First-principles data

We ran MS1 on tetragonal AlGa2Ir3 (101) (P4/mmm, no. 123) (8.6 Å thick film) (remark: doubtful: it includes the strain energy of another functional's geometry) and found that its surface energy per unit area is 2.33 J m⁻². When Hf replacing Ta in tetragonal Zn2Cu3Ta (P4/mmm, no. 123) (substituted fraction x = 1/4) is calculated with HSE, the N(E) within ~0.4 eV of EF is 0.364 states/eV per atom. We ran r2SCANh on a neutral Ba self-interstitial in cubic RuScBa2O6 (Fm-3m, no. 225) (30-atom simulation cell) (remark: not the ground state) and found that its calculated ε(lowest unoccupied) − ε(highest occupied) is 0.884 eV, its total spin moment per cell is 7 Bohr magnetons and its max. atomic spin moment ms is 1.738 Bohr magnetons. When cubic BiAuAs (001) (P2_13, no. 198) (6.6 Å thick film) is calculated with HSE (remark: doubtful: this k-mesh is coarse for a metal), the EA is 4.43 eV. We ran r²SCAN on hexagonal Ag3Ca3As2P (P-62m, no. 189) and found that its maximum zone-centre phonon frequency ω_max of the modelled cell is 242.7 cm⁻¹ and its ΔE_mix vs. P-62m CaAgAs and P-62m CaAgP is 4.361 meV per atom. We ran DD-r2SCANH on Cl replacing S (site 6 of 7) in monoclinic CdAg4Ge2S7 (Cc, no. 9) (substituted fraction x = 1/14) and found that its calculated largest energy gap near the Fermi level is 1.300 eV, its calculated ε(lowest unoccupied) − ε(highest occupied) is 1.300 eV, its total spin moment per cell is 1 Bohr magnetons and its max. atomic spin moment ms is 0.258 Bohr magnetons. We ran HISS on orthorhombic GaIn3P3Sb (010) (Amm2, no. 38) (12.5 Å thick film) and found that its IP is 5.02 eV. We ran HSEsol on tetragonal Pd8Rh (I4/mmm, no. 139) and found that its N(E) within ~0.4 eV of EF is 1.289 states/eV per atom. When monoclinic PtSc6Se5 (C2/m, no. 12) is calculated with PET-MAD-S 1.6 (machine-learned potential), the compression modulus is 60 GPa. When orthorhombic SnTiS4 (Imma, no. 74) is calculated with PET-MAD-S 1.6 (machine-learned potential), the volume per atom is 21.9 Å³ per atom. We ran r2SCAN+SOC on orthorhombic Ir4MgSr2Sb3 (C222, no. 21) and found that its N(E) within ~0.4 eV of EF is 0.484 states/eV per atom. We ran HSE06+D3(BJ) on a 2D sheet of rhombohedral ZrNa2Cl6 (R-3, no. 148) (3-layer stack) and found that its IP is 8.99 eV. When a Sb substitutional in tetragonal Al (I4/mmm, no. 139) (substituted fraction x = 1/36) is calculated with r²SCAN, the unit-cell edge length a is 2.846 Å, the c-axis length is 4.012 Å, the mean distance between the dopant and its 12 nearest neighbours is 2.930 Å and the ΔV/V (per-atom volumes) is 2.097 %. We ran HSE on H replacing O (site 2 of 5) in triclinic MoLi4O5 (P-1, no. 2) (substituted fraction x = 1/20) and found that its calculated ε(lowest unoccupied) − ε(highest occupied) is 2.093 eV and its total spin moment per cell is 1 Bohr magnetons. When Zn replacing In in rhombohedral InCd3ScO6 (R3m, no. 160) (substituted fraction x = 1/4) is calculated with r²SCAN (remark: doubtful: the moment doesn't fit the electron count, so bands are partly filled on this k-mesh), the total spin moment per cell is 0.880 Bohr magnetons and the max. atomic spin moment ms is 0.091 Bohr magnetons. When rhombohedral Pd2Se3 (0001) (R-3c, no. 167) (8.2 Å thick film) is calculated with PET-OMat-S (machine-learned potential), the surface energy per unit area is 0.19 J m⁻². When monoclinic Cu2Pt2Zr3Hf5 (Cm, no. 8) is calculated with r²SCAN, the volume per atom is 19.2 Å³ per atom. We ran WC on Ta2NbGa2 (P4/mbm) and found that its N(E) within ~0.2 eV of EF is 0.355 states/eV per atom. We ran r2SCAN+rVV10 on rhombohedral Sn2Te3 (R-3m, no. 166) and found that its volume per atom is 31.7 Å³ per atom. When orthorhombic NiV5 (010) (Cmmm, no. 65) (18.1 Å thick film) is calculated with GGA-PBEsol, the electron work function is 4.81 eV. We ran HSE on orthorhombic NbScB3 (001) (Cmcm, no. 63) (10.9 Å thick film) and found that its electron work function is 3.83 eV. We ran GGA-PBEsol on tetragonal SnMgK2S4 (I-42m, no. 121) and found that its effective mass of electrons is 0.37 mₑ. When a Lu substitutional (14-fold site) in cubic Cr (Pm-3n, no. 223) (3.12% Lu-doped) is calculated with r2SCAN-L, the N(E) within ~0.4 eV of EF is 0.874 states/eV per atom. When trigonal WHfN (11-20) (P3m1, no. 156) (6.2 Å thick film) is calculated with HSE (remark: doubtful: it includes the strain energy of another functional's geometry), the surface energy per unit area is 2.48 J m⁻². We ran r2SCAN+D3(BJ) on tetragonal Ga9Zr2Y (P4/mmm, no. 123) (remark: doubtful) and found that its N(E) within ~0.4 eV of EF is 0.353 states/eV per atom. We ran SevenNet-l3i5+D3(BJ) (machine-learned potential) on monoclinic SnHgAg2S3Te (010) (Cm, no. 8) (8.2 Å thick film) and found that its surface energy per unit area is 0.40 J m⁻². When Br substituting for N in Co3N (P6322) (1 in 6) is calculated with HSE (remark: doubtful: the cell isn't fully relaxed), the substitutional energy is 1.32 eV. We ran HSE on neutral antisite Hf on the Al sublattice (site 2 of 2) in orthorhombic Al3Au2RhZrHf2 (Amm2, no. 38) (36-atom simulation cell) and found that its N(E) within ~0.4 eV of EF is 0.358 states/eV per atom. We ran HSE on neutral antisite Al on the Mg sublattice (site 3 of 3) in orthorhombic AlIn6Mg5 (Immm, no. 71) (36-atom simulation cell, with respect to the elemental phases) (remark: doubtful: it includes the strain energy of another functional's geometry) and found that its formation energy is 0.56 eV. When rhombohedral GaY8P3Se4 (R-3m, no. 166) is calculated with r²SCAN, the unit-cell edge length a is 8.113 Å and the c-axis length is 20.13 Å. We ran HSE on tetragonal AlHgCdCuS4 (I-4, no. 82) and found that its volume per atom is 21.8 Å³ per atom. We ran r²SCAN on Pb replacing Bi in monoclinic AlBi2ScO6 (P2_1/c, no. 14) (substituted fraction x = 1/8) and found that its substitutional energy is 0.92 eV.